Compound & Symmetry & Case & Functional & Remark & Formation enthalpy [eV] \\
\hline
Sr$_2$CoAuN & #123 & neutral Co$_{\mathrm{Au}}$, relative to the pure elements, supercell of 30 atoms & DFT-PBEsol & - & 3.1 \\
Y$_3$O$_4$Cl & #63 & neutral Vac$_{\mathrm{Cl}}$, relative to the pure elements, supercell of 32 atoms & MACE-MPA-0 (machine-learned potential) & - & 3.4 \\
Y$_{10}$Ga$_3$As$_3$ & #189 & neutral Ga$_{\mathrm{Y}}$ (8-fold site), relative to the pure elements, supercell of 32 atoms & r2SCAN-L & doubtful: it includes the strain energy of another functional's geometry & 0.8 \\
Ca$_2$CuN$_2$ & #139 & neutral Vac$_{\mathrm{Ca}}$, relative to the pure elements, supercell of 25 atoms & DFT-PBEsol & - & 5.7 \\